First-principles data

Formula; Space group; System; Theory; Remark; Result
PtIn2GeO6; R3; +3.6% uniaxial strain along [0001]; LDA; -; "total energy per atom referenced to zero strain 4.948 meV atom⁻¹; uniaxial stress σ (positive in tension) 3.910 GPa"
B2ClBr5; Pm, no. 6; -; GW (G₀W₀@r2SCAN); -; calculated direct gap Eg,dir 7.288 eV
AgCu; R-3m; -0.75% uniaxial strain along [0001]; MEAM (force field); -; cell volume per atom 14.7 Å3/atom
orthorhombic Ti3Sn; -; at 12 GPa; HISS; -; calculated band gap Eg 0.00 eV
TiGeO4; C2/m, no. 12; ordered C2/m structure with 25% unlike-atom pairs; HSE06+BSE; -; "binding energy Eb of the lowest-energy direct exciton 0.908 eV; excitation energy of the lowest-lying bright excitonic state 4.015 eV; absorption edge at α = 10 μm⁻¹ 3.878 eV; optical reflectivity at a wavelength of 589 nm 14.58 %; index of refraction at 589 nm 2.235"
NbRuCoGa; F-43m, no. 216; at the lattice parameters of NbRuCoAl; LAK; -; calculated band gap Eg 0.00 eV
LiTiNO; Pmmn, no. 59; -; GGA-PBEsol; without LO-TO splitting; highest Γ-point phonon frequency 638 cm^-1
TaWSSe3; P-3m1; -; SCAN+rVV10; -; cell volume per atom 20.7 Å3/atom